Computed values

HSE06 gives B incorporated on the Ga sublattice adjacent to Ca incorporated on the Ga sublattice (BGa–CaGa) in wurtzite GaN in P6_3mc, #186 (net spin 1 μB at charge 0 and 0 μB at charge -1) (remark: such values missed their lab check) an emission bandwidth at 0 K for electron capture by a center of charge 0 of 0.43 eV.
HSE06 predicts that Ru incorporated on the Si sublattice (RuSi) in 3C-SiC (net spin 1 μB at charge +1 and 0 μB at charge 0) (remark: such values missed their lab check) has an emission bandwidth at 0 K for electron capture by a center of charge +1 of 0.34 eV and an emission bandwidth at 0 K for hole capture by a center of charge 0 of 0.34 eV.
DD-r²SCAN gives substitutional Ga adjacent to substitutional In (GaSi–InSi) in c-Si (net spin 0 μB at charge 0 and 1 μB at charge -1) (remark: such values missed their lab check) an emission bandwidth at 0 K for electron capture by a center of charge 0 of 0.16 eV and an emission bandwidth at 0 K for hole capture by a center of charge -1 of 0.12 eV.
DD-r²SCAN gives Sb incorporated on the In sublattice (SbIn) in zinc blende InP (net spin 1 μB at charge +1 and 0 μB at charge 0) (remark: such values missed their lab check) an emission bandwidth at 0 K for hole capture by a center of charge 0 of 0.16 eV.
HISS gives Ta on Al's site in α-Al2O3 in R-3c (net spin 1 μB at charge -3 and 0 μB at charge -4, in a metastable form at charge -3) (remark: one charge is never the lowest (negative U); an unsure charge correction; such values missed their lab check) an emission bandwidth at 0 K for hole capture by a center of charge -4 of 0.66 eV.
HISS predicts that Si incorporated on the Y sublattice (SiY) in cubic Y2O3 (on the Y site with 6 O neighbours at a mean 2.28 Å, net spin 0 μB at charge -1 and 1 μB at charge -2, in a metastable form at charge -2) (remark: it has rearranged away from the named sites; the host also self-traps holes; such values missed their lab check) has an emission bandwidth at 0 K for hole capture by a center of charge -2 of 0.57 eV.
HSE06 gives C incorporated on the O sublattice adjacent to La incorporated on the Hf sublattice (CO–LaHf) in monoclinic HfO2 (on the O site with 4 Hf neighbours at a mean 2.20 Å, net spin 0 μB at charge -1 and 1 μB at charge -2, in a metastable form at charge -1) (remark: a lower electronic state was found; such values missed their lab check) an emission bandwidth at 0 K for electron capture by a center of charge -1 of 0.47 eV.
DD-r²SCAN gives interstitial O in hexagonal La2O3 in P-3m1 (net spin 0 μB at charge 0 and 1 μB at charge -1, in a metastable form at charge -1) (remark: one charge is never the lowest (negative U); the host also self-traps holes; such values missed their lab check) an emission bandwidth at 0 K for hole capture by a center of charge -1 of 0.49 eV.
HISS predicts that a Si-vacancy complex (SiGe–VGe) in Ge-I (net spin 1 μB at charge -1 and 2 μB at charge -2) (remark: the spin is unsure; the pair isn't bound at some charges; such values missed their lab check) has an emission bandwidth at 0 K for electron capture by a center of charge -1 of 0.09 eV.
HISS gives Ca on Sn's site in rutile SnO2 in P42/mnm (net spin 1 μB at charge -1 and 0 μB at charge -2) (remark: such values missed their lab check) an emission bandwidth at 0 K for electron capture by a center of charge -1 of 0.55 eV.
HSE06 predicts that Ge incorporated on the Si sublattice adjacent to Sn incorporated on the Si sublattice (GeSi–SnSi) in α-quartz SiO2 (net spin 1 μB at charge -1 and 0 μB at charge -2) (remark: the same atoms are lower as another defect; such values missed their lab check) has an emission bandwidth at 0 K for hole capture by a center of charge -2 of 0.62 eV.
HISS gives Hf on Al's site in wurtzite AlN in P63mc (net spin 1 μB at charge 0 and 2 μB at charge -1) (remark: the spin is unsure; such values missed their lab check) an emission bandwidth at 0 K for hole capture by a center of charge -1 of 0.52 eV.